At the r2SCAN+D3(BJ) level, a neutral vacancy on the Sc sublattice in Ga₂ScYN₄ (P2/m) (32-atom cell, μi = μi(pure element)) shows a defect formation energy of 9.27 eV.
At the r2SCAN meta-GGA level, a neutral vacancy on the Zr sublattice in CuAgZr (P6̄m2) (36-atom cell, μi = μi(pure element)) shows a defect formation energy of 2.33 eV.